Computed values

crystal; system; theory; remark; result
a-InGaZnO (In:Ga:Zn = 4:2:3); "O atom (bonded to 1 In and 2 Ga; 3.34 Å from the defect) at an O vacancy (charge +2; the missing O was bonded to 2 In, 1 Ga and 1 Zn; nearest metals Zn at 2.0 Å, In at 2.2 Å, Ga at 2.3 Å, In at 2.6 Å and Zn at 3.1 Å)"; r2SCAN; "such values missed their lab check; a learned potential made the glass"; "C_Q (e²qQ/h) of ¹⁷O 6.41 MHz; η (EFG) 0.28"
amorphous InGaZnO4 (cooled at 3 K/ps); O atom (bonded to 2 In and 1 Ga at 1.79 to 2.19 Å), defect-free, quenched sample 7; LAK on r²SCAN geometries; "such values missed their lab check; a learned potential made the glass"; C_Q (e²qQ/h) of ¹⁷O 4.49 MHz
a-In-Zn-O (cation ratio In:Zn = 5:1); "O atom (bonded to 4 In and 1 Zn; 2.93 Å from the defect) at interstitial H (charge -1; as a hydroxyl; nearest metals Zn at 2.1 Å, In at 2.5 Å, In at 2.5 Å, In at 2.6 Å and In at 3.2 Å)"; r2SCAN; "such values missed their lab check; a learned potential made the glass; it may ionize in a larger cell; metals trap two of the electrons, and in HSE06 such forms are almost never as stable as charge +1"; "C_Q (e²qQ/h) of ¹⁷O -0.93 MHz; η (EFG) 0.77"
a-In-Zn-O (cation ratio In:Zn = 1:1); O atom (bonded to 2 In and 1 Zn at 2.07 to 2.27 Å), defect-free quenched configuration #3; r2SCAN; "such values missed their lab check; a learned potential made the glass; the sign means little, as η is near 1"; "C_Q (e²qQ/h) of ¹⁷O -3.65 MHz; η (EFG) 0.99"
amorphous In-Ga-Zn oxide (In:Ga:Zn = 1:1:4); "O atom (bonded to 4 Zn; 3.48 Å from the defect) at an O vacancy (charge 0; the missing O was bonded to 1 Ga and 2 Zn; nearest metals Zn at 1.5 Å, Ga at 1.6 Å, Zn at 1.8 Å, Zn at 3.4 Å and In at 3.6 Å)"; HSE06 on r²SCAN geometries; "such values missed their lab check; a learned potential made the glass; the sign means little, as η is near 1"; C_Q (e²qQ/h) of ¹⁷O -2.64 MHz
a-In-Ga-O (cation ratio In:Ga = 1:2); "O atom (bonded to 3 Ga; 3.10 Å from the defect) at interstitial H (charge +1; as a hydroxyl; nearest metals Ga at 2.5 Å, Ga at 2.6 Å, In at 2.7 Å, Ga at 2.7 Å and In at 2.9 Å)"; r2SCAN; "such values missed their lab check; a learned potential made the glass; includes a lasting rearrangement of the glass"; "C_Q (e²qQ/h) of ¹⁷O 5.77 MHz; η (EFG) 0.56"
a-InGaZnO (In:Ga:Zn = 10:1:1); O atom (bonded to 4 In at 2.05 to 2.62 Å), defect-free quenched configuration #3; r2SCAN; "such values missed their lab check; a learned potential made the glass"; "C_Q (e²qQ/h) of ¹⁷O 3.87 MHz; η (EFG) 0.47"
amorphous Ga2O3; "O atom (bonded to 3 Ga; 3.26 Å from the defect) at interstitial H (charge -1; as a hydroxyl; nearest metals Ga at 2.6 Å, Ga at 2.6 Å, Ga at 2.8 Å, Ga at 2.9 Å and Ga at 3.1 Å)"; LAK on r²SCAN geometries; "such values missed their lab check; a learned potential made the glass; metals trap two of the electrons, and in HSE06 such forms are almost never as stable as charge +1; includes a lasting rearrangement of the glass"; C_Q (e²qQ/h) of ¹⁷O 4.61 MHz
a-InGaZnO (In:Ga:Zn = 2:1:1); "O atom (bonded to 3 In and 1 Ga; 3.79 Å from the defect) at an O vacancy holding two H (charge +2; as one H on metal and a hydroxyl; the missing O was bonded to 3 In and 1 Zn; nearest metals Zn at 1.8 Å, In at 2.1 Å, In at 2.4 Å, In at 2.4 Å and Ga at 3.8 Å)"; r2SCAN; "such values missed their lab check; a learned potential made the glass; the sign means little, as η is near 1"; "C_Q (e²qQ/h) of ¹⁷O 1.35 MHz; η (EFG) 0.95"
amorphous In-Zn oxide (In:Zn = 1:3); "O atom (bonded to 1 In and 3 Zn; 3.72 Å from the defect) at interstitial H (charge +1; as a hydroxyl; nearest metals Zn at 2.5 Å, Zn at 2.5 Å, Zn at 2.6 Å, Zn at 2.6 Å and Zn at 2.6 Å)"; HSE06 on r²SCAN geometries; "such values missed their lab check; a learned potential made the glass; includes a lasting rearrangement of the glass"; C_Q (e²qQ/h) of ¹⁷O -3.58 MHz
a-InGaZnO (In:Ga:Zn = 3:1:2); O atom (bonded to 2 In, 1 Ga and 1 Zn at 1.88 to 2.19 Å), defect-free quenched configuration #7; HSE06 on r²SCAN geometries; "such values missed their lab check; a learned potential made the glass"; C_Q (e²qQ/h) of ¹⁷O 2.53 MHz
amorphous In-Ga oxide (In:Ga = 3:1); O atom (bonded to 3 In and 1 Ga at 1.87 to 2.26 Å), defect-free, quenched sample 4; r2SCAN; "such values missed their lab check; a learned potential made the glass"; "C_Q (e²qQ/h) of ¹⁷O -2.02 MHz; η (EFG) 0.66"